Compound  System  Functional  Remark  Result
wet-etch step in which aqueous OH⁻ cleaves SiCl2(OH)-Cl at the Si-Cl bond  explicit solvation by 3 further H2O, 1 mol dm⁻³ etchant, by an associative mechanism  ωB97M-V/SMD//B3LYP-D4  this method missed its lab check  ΔE_el(separated reactants → reactant complex) -123.3 kJ mol⁻¹; relative electronic energy of TS1 (Si–O bond forming, separated reactants = 0) -73.2 kJ mol⁻¹; relative electronic energy of the adduct intermediate (separated reactants set to zero) -75.0 kJ mol⁻¹; ΔE_el(TS2, Si–Cl cleavage + 3 H transfers) vs. separated reactants -58.5 kJ mol⁻¹; electronic energy of the post-reaction complex with respect to the separated reactants -206.9 kJ mol⁻¹
Si–N bond scission by aqueous HF/H3PO4 in the SiN_x model cluster Si(NHSiH3)2(OH)-NHSiH3  1 M pre-complexed etchant, +3 explicit H2O, associative route  ωB97M-V/SMD//B3LYP-D4  this method missed its lab check  ΔE_el(separated reactants → reactant complex) -33.5 kJ mol⁻¹; relative electronic energy of TS1 (Si–O bond forming, separated reactants = 0) -27.3 kJ mol⁻¹; electronic energy of INT1 (adduct) relative to the isolated reactants -63.3 kJ mol⁻¹; electronic energy of the second saddle point (H transfer) relative to the separated-reactant asymptote -49.6 kJ mol⁻¹; electronic energy of the addition intermediate Int2 relative to the separated-reactant asymptote -73.1 kJ mol⁻¹; electronic energy of the third transition state relative to the separated reactants (Si-F forms and 2 H transfers) -54.7 kJ/mol
Si-Si bond cleavage in Si(SiH3)F2-SiH3 (a cluster model of silicon) by HF in aqueous solution  1 further explicit water, etchant at 1 mol/L, direct path with no adduct  ωB97M-V/SMD//B3LYP-D4  this method missed its lab check  ΔE_el(separated reactants → reactant complex) -22.0 kJ mol⁻¹; electronic energy of the transition state relative to the separated reactants (Si-F forms, Si-Si breaks and 2 H transfers) 66.1 kJ/mol; electronic energy of the post-reaction complex with respect to the separated reactants -145.6 kJ mol⁻¹
aqueous cleavage of the Si-O bond of SiF-O at a corner of the cage Si4O6, whose other corners bear H (a cluster model of SiO2) by F⁻  explicit solvation by 3 further H2O, 1 mol dm⁻³ etchant, by an associative mechanism  ωB97M-V/SMD//B3LYP-D4  this method missed its lab check  ΔE_el(separated reactants → reactant complex) -22.7 kJ mol⁻¹; relative electronic energy of TS1 (Si–F bond forming, separated reactants = 0) -26.4 kJ mol⁻¹; relative electronic energy of the adduct intermediate (separated reactants set to zero) -89.4 kJ mol⁻¹; electronic energy ΔE of the second TS (rupture of the Si–O bond) measured from the separated reactants -68.0 kJ mol⁻¹; electronic energy of the post-reaction complex with respect to the separated reactants -155.6 kJ mol⁻¹